Computed values

Task: estimate the r2SCAN on HSE06 geometries result for the (C_B + V_N) complex in boron nitride in F-43m (charge +1, spin 1/2, about C3v symmetry, nucleus: B with 4 N at 1.55 to 1.59 Å, 2.54 Å from the atom with the most spin, mean of 6 alike) (remark: in a test radical the isotropic part was over 25% off the all-electron value).
Answer: ¹¹B Fermi contact term A_iso 1.70 MHz and A_dip(¹¹B) (A∥ = A_iso + 2A_dip) 1.08 MHz